Relaxed structures from a DFT study of N on S's site at the Zn core of the 30° Shockley partial in ZnS (F-43m)

They can include metastable forms and reference structures, such as a clean host or a free molecule. Learned potentials proposed many of the starting structures, and made any amorphous part.

The defect in the dipole's cell (NS287Zn288, charge +1), relaxed in r2SCAN:
576
Lattice="20.4859 -18.6917 0.9476 19.2474 18.6917 -1.1336 0 0 15.2456" pbc="T T T"
Zn 12.666 9.694 -0.469
Zn 25.897 9.739 -0.528
S 12.688 12.045 -0.468
S 25.892 12.061 -0.49
S 21.549 5.825 -0.366
Zn 17.112 6.581 -0.367
Zn 23.739 6.611 -0.428
S 17.096 8.919 -0.401
S 23.711 8.94 -0.444
Zn 19.3 9.703 -0.396
S 19.313 12.04 -0.378
Zn 14.904 12.805 -0.393
Zn 21.513 12.832 -0.406
Zn 21.625 3.494 -0.287
S 21.556 15.167 -0.341
Zn 17.174 15.936 -0.306
Zn 19.63 0.384 -0.076
S 11.014 -0.568 0.011
S 17.449 -0.402 -0.035
Zn 13.097 0.375 -0.039
S 28.729 -3.369 0.143
Zn 17.583 -2.731 0.113
Zn 24.216 -2.711 0.085
S 15.399 -3.523 0.213
Zn 15.452 -5.851 0.271
Zn 28.729 -5.733 0.272
S 13.268 -6.658 0.41
Zn 11.04 -2.833 0.379
Zn 8.845 -5.875 0.546
Zn 30.951 -2.769 0.536
S 8.841 -3.555 0.612
S 35.441 -3.542 0.622
Zn 4.508 -2.721 0.74
Zn 9.036 0.394 0.743
S 31.181 -0.395 0.826
S 37.772 -0.414 0.751
Zn 35.591 0.378 0.793
S 4.609 -0.383 0.86
Zn 2.429 0.408 0.915
S 35.749 2.708 0.986
S 9.313 2.697 1.142
Zn 4.821 3.53 1.076
Zn 31.46 3.588 1.118
S 31.447 5.89 1.188
Zn 7.106 6.634 1.218
Zn 29.238 0.622 1.306
S 29.251 2.872 1.347
Zn 11.57 3.403 1.423
S 11.555 5.767 1.396
Zn 27.02 6.663 1.35
S 13.771 8.907 1.446
S 27.012 8.978 1.367
Zn 24.806 12.851 1.427
Zn 24.919 3.488 1.512
S 18.234 5.814 1.547
S 24.858 5.823 1.468
Zn 13.767 6.557 1.487
Zn 20.433 6.597 1.537
S 20.409 8.931 1.508
Zn 15.981 9.685 1.5
Zn 22.606 9.72 1.467
S 16.004 12.029 1.514
S 22.611 12.053 1.492
Zn 18.212 12.812 1.531
S 16.107 2.7 1.603
S 22.743 2.712 1.626
Zn 18.308 3.48 1.631
S 18.262 15.152 1.595
Zn 20.469 15.953 1.573
S 20.766 -0.397 1.826
S 27.307 -0.388 1.759
Zn 16.31 0.377 1.849
Zn 22.953 0.388 1.777
S 14.121 -0.413 1.935
S 23.089 -15.949 2.017
S 18.702 -3.509 2.019
S 25.366 -3.476 2.021
Zn 20.894 -2.728 1.984
Zn 27.588 -2.723 2.042
Zn 18.705 -15.18 2.057
S 18.766 -12.847 2.13
S 25.374 -12.824 2.101
Zn 20.97 -12.053 2.095
S 20.991 -9.718 2.12
Zn 23.196 -8.934 2.116
S 23.191 -6.596 2.086
Zn 18.762 -5.839 2.097
Zn 25.396 -5.817 2.112
Zn 14.28 -2.741 2.108
Zn 14.409 -12.057 2.22
S 27.619 -9.71 2.17
Zn 16.593 -8.951 2.176
S 16.568 -6.624 2.168
S 29.839 -6.58 2.201
S 14.399 -9.742 2.265
Zn 29.831 -8.942 2.261
Zn 12.147 -5.866 2.31
S 12.102 -3.537 2.319
Zn 9.968 -8.955 2.393
S 9.951 -6.636 2.442
Zn 32.065 -5.868 2.379
S 32.109 -3.513 2.44
Zn 34.344 -2.77 2.531
Zn 7.801 -2.731 2.546
S 5.595 -3.509 2.629
S 7.939 -0.391 2.655
S 34.488 -0.423 2.701
Zn 32.35 0.425 2.74
Zn 38.876 0.388 2.667
S 1.325 -0.399 2.806
Zn 5.749 0.41 2.753
Zn 34.695 3.515 2.904
S 5.939 2.742 2.975
S 32.485 2.736 3.011
Zn 8.177 3.496 3.035
S 8.214 5.839 3.126
Zn 30.346 6.663 3.107
S 10.449 8.935 3.235
Zn 28.121 3.626 3.262
S 28.141 5.919 3.252
Zn 10.441 6.576 3.281
Zn 12.664 9.692 3.343
Zn 25.898 9.738 3.282
S 12.686 12.043 3.344
S 25.891 12.059 3.323
S 12.738 2.653 3.389
S 14.898 5.795 3.406
S 21.553 5.823 3.443
Zn 17.107 6.576 3.445
Zn 23.743 6.606 3.375
S 17.094 8.916 3.41
S 23.713 8.936 3.364
Zn 19.298 9.701 3.415
S 19.312 12.039 3.433
Zn 14.904 12.802 3.419
Zn 21.513 12.831 3.405
S 19.443 2.709 3.547
S 26.01 2.736 3.458
Zn 14.953 3.454 3.485
Zn 21.629 3.493 3.524
S 21.556 15.167 3.468
Zn 17.175 15.933 3.509
Zn 26.172 0.423 3.646
S 17.461 -0.405 3.744
S 24.031 -0.402 3.729
Zn 19.642 0.383 3.713
Zn 13.018 0.361 3.848
Zn 21.992 -15.168 3.927
S 22.014 -3.5 3.904
Zn 17.582 -2.734 3.915
Zn 24.216 -2.737 3.908
S 19.784 -15.969 3.957
S 22.064 -12.833 3.997
Zn 17.683 -12.06 4.045
Zn 24.273 -12.045 4.006
S 24.304 -9.706 4.025
Zn 19.888 -8.945 4.029
S 19.868 -6.612 4.007
S 26.525 -6.58 4.032
Zn 22.069 -5.835 3.986
S 15.399 -3.525 4.004
S 28.75 -3.434 4.013
S 15.481 -12.852 4.117
S 17.687 -9.73 4.079
Zn 26.515 -8.93 4.071
Zn 15.455 -5.853 4.074
Zn 28.738 -5.809 4.102
Zn 13.289 -8.973 4.173
S 13.269 -6.657 4.187
S 11.08 -9.717 4.287
Zn 11.03 -2.835 4.284
Zn 30.985 -2.774 4.347
Zn 8.844 -5.879 4.365
S 8.833 -3.56 4.441
S 35.441 -3.544 4.437
Zn 4.508 -2.718 4.547
S 11.025 -0.557 4.582
S 4.616 -0.38 4.641
S 31.184 -0.399 4.63
S 37.781 -0.417 4.57
Zn 8.949 0.414 4.628
Zn 35.606 0.377 4.619
Zn 2.432 0.406 4.711
S 35.75 2.707 4.801
Zn 4.824 3.526 4.88
Zn 31.465 3.593 4.934
S 9.291 2.715 4.96
S 31.446 5.893 5
Zn 7.108 6.623 5.029
Zn 29.248 0.62 5.129
S 29.253 2.869 5.164
Zn 11.557 3.404 5.242
S 11.55 5.77 5.209
Zn 27.02 6.666 5.171
S 27.008 8.978 5.181
Zn 24.801 12.844 5.239
S 24.852 5.841 5.289
Zn 13.764 6.557 5.298
Zn 20.438 6.597 5.348
S 13.769 8.907 5.258
S 20.41 8.93 5.319
Zn 15.98 9.684 5.312
Zn 22.608 9.714 5.277
S 16.003 12.029 5.327
S 22.608 12.047 5.303
Zn 18.212 12.813 5.343
S 16.121 2.703 5.411
S 22.736 2.711 5.445
Zn 18.318 3.486 5.44
Zn 24.898 3.518 5.367
S 18.239 5.818 5.356
S 18.264 15.153 5.409
Zn 20.473 15.955 5.385
S 20.735 -0.4 5.647
S 27.313 -0.379 5.633
Zn 22.914 0.387 5.623
S 14.239 -0.429 5.726
Zn 16.388 0.383 5.651
S 23.09 -15.951 5.826
S 18.69 -3.507 5.831
S 25.358 -3.483 5.841
Zn 20.884 -2.731 5.797
Zn 18.707 -15.181 5.872
S 18.766 -12.849 5.943
S 25.374 -12.828 5.91
Zn 20.97 -12.056 5.908
S 20.99 -9.721 5.933
Zn 23.195 -8.938 5.929
S 23.189 -6.599 5.899
Zn 18.754 -5.838 5.911
Zn 25.395 -5.83 5.928
Zn 14.305 -2.755 5.919
Zn 27.569 -2.737 5.882
Zn 14.408 -12.047 6.032
S 27.618 -9.72 5.985
Zn 16.588 -8.947 5.989
S 16.558 -6.619 5.981
S 29.845 -6.601 6.032
S 14.389 -9.73 6.078
Zn 29.833 -8.962 6.08
Zn 12.172 -5.946 6.119
S 12.168 -3.648 6.125
Zn 9.965 -8.964 6.208
Zn 32.069 -5.876 6.195
S 9.953 -6.649 6.254
S 32.109 -3.519 6.26
Zn 34.346 -2.773 6.347
S 5.575 -3.518 6.441
Zn 7.77 -2.724 6.36
S 7.813 -0.39 6.489
S 34.484 -0.425 6.514
Zn 38.886 0.385 6.486
S 1.34 -0.396 6.618
Zn 5.666 0.425 6.576
Zn 32.347 0.422 6.563
Zn 34.693 3.513 6.718
S 32.482 2.733 6.824
S 5.922 2.751 6.791
Zn 8.166 3.496 6.859
S 8.211 5.839 6.945
Zn 30.346 6.66 6.924
Zn 28.121 3.62 7.094
S 28.141 5.914 7.067
Zn 10.439 6.575 7.098
S 10.448 8.934 7.058
Zn 25.898 9.738 7.1
S 25.893 12.06 7.134
S 12.761 2.671 7.192
S 14.905 5.805 7.215
Zn 23.741 6.608 7.205
S 17.096 8.919 7.22
S 23.712 8.938 7.181
Zn 12.664 9.691 7.158
Zn 19.3 9.702 7.225
S 12.684 12.043 7.162
S 19.313 12.039 7.244
Zn 14.903 12.802 7.234
Zn 21.513 12.83 7.215
S 26.008 2.733 7.284
Zn 14.968 3.468 7.29
Zn 21.627 3.493 7.349
S 21.552 5.823 7.258
Zn 17.112 6.581 7.255
S 21.556 15.166 7.281
Zn 17.172 15.934 7.321
S 19.44 2.709 7.363
S 24.032 -0.403 7.549
S 11.014 -0.568 7.634
S 17.454 -0.402 7.589
Zn 13.097 0.376 7.582
Zn 19.637 0.383 7.553
Zn 26.173 0.426 7.559
Zn 21.995 -15.17 7.738
S 22.009 -3.502 7.713
Zn 17.583 -2.731 7.736
Zn 24.21 -2.737 7.736
S 19.786 -15.971 7.771
S 22.064 -12.835 7.81
Zn 24.275 -12.05 7.818
S 24.303 -9.709 7.838
Zn 19.886 -8.946 7.84
S 19.866 -6.614 7.816
S 26.523 -6.583 7.846
Zn 22.066 -5.837 7.799
S 15.399 -3.522 7.835
S 28.746 -3.437 7.829
S 15.48 -12.854 7.926
Zn 17.681 -12.062 7.856
S 17.686 -9.732 7.887
Zn 26.514 -8.933 7.883
Zn 15.453 -5.85 7.895
Zn 28.735 -5.811 7.924
Zn 13.288 -8.972 8.001
S 13.269 -6.656 8.033
Zn 11.04 -2.833 8.003
S 11.079 -9.72 8.102
Zn 8.845 -5.875 8.171
S 8.841 -3.555 8.236
Zn 30.982 -2.772 8.167
S 35.438 -3.544 8.254
Zn 4.508 -2.722 8.363
S 31.174 -0.402 8.442
S 37.77 -0.415 8.382
Zn 9.036 0.394 8.365
Zn 35.59 0.376 8.44
S 4.609 -0.384 8.484
Zn 2.429 0.407 8.539
S 35.745 2.706 8.616
Zn 4.821 3.529 8.7
S 9.313 2.697 8.765
Zn 31.456 3.581 8.753
S 31.445 5.883 8.814
Zn 7.106 6.633 8.844
Zn 29.24 0.609 8.974
S 29.249 2.86 8.987
Zn 11.57 3.402 9.046
S 11.555 5.767 9.021
Zn 27.021 6.658 8.991
S 27.012 8.973 8.994
S 24.855 5.826 9.107
Zn 13.767 6.556 9.11
S 13.772 8.906 9.07
S 20.408 8.93 9.13
Zn 15.982 9.683 9.123
Zn 22.604 9.721 9.089
S 16.005 12.027 9.138
S 22.611 12.054 9.114
Zn 24.806 12.852 9.05
S 16.106 2.699 9.224
Zn 24.916 3.495 9.22
S 18.233 5.813 9.168
Zn 20.432 6.596 9.161
Zn 18.213 12.812 9.154
S 18.263 15.151 9.219
Zn 20.469 15.952 9.196
S 22.741 2.71 9.262
Zn 18.307 3.479 9.254
S 20.763 -0.399 9.464
S 27.311 -0.374 9.507
Zn 16.309 0.375 9.47
Zn 22.95 0.389 9.467
S 23.088 -15.95 9.641
S 18.697 -3.511 9.642
Zn 20.888 -2.729 9.612
S 14.12 -0.414 9.557
Zn 18.703 -15.181 9.684
S 25.374 -12.825 9.726
Zn 20.968 -12.055 9.72
S 20.989 -9.72 9.744
Zn 23.194 -8.937 9.741
S 23.187 -6.598 9.71
Zn 18.76 -5.842 9.724
Zn 25.392 -5.82 9.742
S 25.356 -3.479 9.656
Zn 14.279 -2.742 9.731
Zn 27.574 -2.721 9.704
S 18.764 -12.849 9.755
Zn 14.407 -12.061 9.845
S 27.618 -9.712 9.799
Zn 16.591 -8.953 9.801
S 16.566 -6.627 9.792
S 14.396 -9.746 9.889
Zn 29.83 -8.944 9.898
S 29.835 -6.581 9.86
Zn 12.147 -5.867 9.934
S 12.101 -3.538 9.942
Zn 9.968 -8.957 10.021
Zn 32.063 -5.866 10.012
S 9.95 -6.638 10.066
S 32.1 -3.511 10.082
Zn 34.336 -2.769 10.163
Zn 7.801 -2.731 10.169
S 5.595 -3.509 10.252
S 7.94 -0.392 10.278
S 34.456 -0.422 10.334
Zn 38.877 0.388 10.295
S 1.325 -0.399 10.43
Zn 5.75 0.41 10.375
Zn 32.3 0.407 10.409
Zn 34.683 3.509 10.533
S 5.939 2.742 10.598
S 32.476 2.723 10.642
Zn 8.177 3.497 10.659
Zn 30.336 6.646 10.737
S 8.215 5.84 10.751
Zn 28.101 3.582 10.937
S 28.137 5.886 10.882
Zn 10.442 6.576 10.907
S 10.451 8.935 10.865
Zn 25.896 9.738 10.907
S 25.89 12.059 10.946
S 12.737 2.651 11.011
S 14.899 5.793 11.028
Zn 23.736 6.614 11.008
S 17.094 8.915 11.032
S 23.709 8.942 10.989
Zn 12.666 9.693 10.968
Zn 19.298 9.701 11.037
S 12.689 12.043 10.97
Zn 14.905 12.804 11.043
Zn 21.513 12.831 11.027
S 26.013 2.65 11.109
Zn 14.952 3.453 11.107
S 21.549 5.824 11.068
Zn 17.107 6.575 11.067
S 19.313 12.038 11.055
S 21.558 15.168 11.09
Zn 17.173 15.934 11.132
S 19.437 2.709 11.171
Zn 21.625 3.493 11.16
Zn 19.632 0.383 11.344
S 17.454 -0.408 11.368
S 24.072 -0.396 11.381
S 22.005 -3.502 11.526
Zn 17.58 -2.736 11.54
Zn 13.017 0.359 11.47
S 19.785 -15.969 11.581
Zn 21.993 -15.166 11.55
S 22.065 -12.83 11.621
Zn 24.274 -12.04 11.63
S 24.306 -9.7 11.649
S 19.868 -6.613 11.631
Zn 22.07 -5.834 11.615
S 15.396 -3.529 11.627
Zn 24.201 -2.725 11.555
Zn 26.29 0.292 11.646
S 15.476 -12.858 11.742
Zn 17.678 -12.063 11.67
S 17.685 -9.733 11.702
Zn 19.886 -8.946 11.654
Zn 26.516 -8.918 11.697
S 26.525 -6.569 11.658
Zn 15.452 -5.857 11.698
Zn 28.72 -5.749 11.749
S 28.716 -3.378 11.67
Zn 13.284 -8.981 11.798
S 13.267 -6.664 11.811
S 11.076 -9.731 11.911
Zn 11.03 -2.836 11.907
Zn 8.843 -5.88 11.989
Zn 30.959 -2.731 11.979
S 8.833 -3.561 12.064
S 35.441 -3.544 12.062
Zn 4.509 -2.717 12.169
S 11.024 -0.558 12.204
S 37.772 -0.416 12.193
Zn 35.593 0.375 12.243
S 4.617 -0.379 12.264
S 31.058 -0.37 12.27
Zn 2.435 0.408 12.334
Zn 8.949 0.414 12.251
S 35.751 2.706 12.424
Zn 4.826 3.529 12.503
S 9.292 2.715 12.583
Zn 31.416 3.549 12.564
S 31.433 5.861 12.624
Zn 7.109 6.63 12.652
Zn 28.967 0.457 12.84
S 29.235 2.762 12.799
S 11.552 5.767 12.832
Zn 27.017 6.659 12.79
S 27.007 8.973 12.802
Zn 11.558 3.402 12.865
S 24.849 5.836 12.908
Zn 13.765 6.556 12.921
S 13.773 8.906 12.881
S 20.408 8.932 12.942
Zn 15.982 9.684 12.934
Zn 22.605 9.719 12.901
S 16.007 12.028 12.948
S 22.607 12.051 12.926
Zn 24.8 12.846 12.861
S 16.118 2.702 13.034
Zn 24.913 3.509 12.976
S 18.236 5.818 12.98
Zn 20.435 6.599 12.971
Zn 18.215 12.813 12.965
S 18.267 15.153 13.029
Zn 20.474 15.956 13.007
S 22.737 2.708 13.067
Zn 18.314 3.486 13.063
N 27.305 -0.358 13.229
S 14.235 -0.431 13.349
S 20.73 -0.401 13.27
Zn 16.383 0.382 13.274
Zn 22.914 0.373 13.252
S 23.092 -15.949 13.448
Zn 20.882 -2.73 13.423
Zn 27.493 -2.313 13.405
Zn 18.706 -15.179 13.495
S 25.376 -12.824 13.532
Zn 20.972 -12.049 13.531
S 23.208 -6.579 13.521
Zn 18.753 -5.841 13.534
S 18.687 -3.509 13.455
S 25.388 -3.431 13.455
Zn 14.304 -2.757 13.543
S 18.768 -12.847 13.566
S 20.998 -9.713 13.555
S 27.62 -9.713 13.607
Zn 16.582 -8.953 13.612
Zn 23.202 -8.92 13.553
S 16.556 -6.624 13.604
Zn 25.416 -5.772 13.55
Zn 14.39 -12.063 13.656
S 14.384 -9.742 13.7
Zn 29.832 -8.943 13.702
S 29.844 -6.583 13.652
Zn 12.171 -5.949 13.742
S 12.167 -3.65 13.749
Zn 9.963 -8.968 13.83
Zn 32.067 -5.858 13.814
S 9.952 -6.653 13.876
S 32.105 -3.506 13.878
Zn 34.336 -2.765 13.967
Zn 7.77 -2.723 13.982
S 5.576 -3.517 14.064
S 7.813 -0.389 14.112
S 34.455 -0.418 14.128
Zn 38.888 0.387 14.102
S 1.341 -0.395 14.239
Zn 5.667 0.427 14.198
Zn 32.297 0.416 14.152
Zn 34.685 3.512 14.336
S 32.481 2.727 14.447
S 5.923 2.752 14.414
Zn 8.167 3.498 14.481
Zn 30.341 6.654 14.54
S 8.213 5.84 14.566
Zn 28.114 3.607 14.671
S 28.14 5.905 14.683
Zn 10.441 6.576 14.718
S 10.451 8.935 14.673
Zn 26.308 0.313 14.778
S 12.761 2.67 14.816
S 14.905 5.804 14.839
S 26.023 2.682 14.866
Zn 14.967 3.468 14.914
S 19.437 2.71 14.985
S 24.09 -0.383 15.141
S 22.017 -3.495 15.335
S 19.789 -15.969 15.391
Zn 21.997 -15.167 15.36
S 22.068 -12.83 15.431
Zn 24.277 -12.042 15.439
S 19.872 -6.61 15.438
Zn 22.074 -5.828 15.417
S 15.478 -12.855 15.547
Zn 17.679 -12.061 15.477
S 17.687 -9.731 15.509
S 24.309 -9.7 15.459
Zn 19.888 -8.943 15.461
Zn 26.518 -8.913 15.502
S 26.531 -6.563 15.463
Zn 13.286 -8.975 15.623
S 11.079 -9.724 15.723
